First-principles data

rutile GeO2 [P42/mnm], As on O's site; DFT-r2SCAN; distance from the As atom to its nearest neighbour, Ge (charge 0): 2.18 Å; displacement of the As atom from the lattice site (charge 0): 0.42 Å; distance from the As atom to its nearest neighbour, Ge (charge -1): 2.18 Å; displacement of the As atom from the lattice site (charge -1): 0.66 Å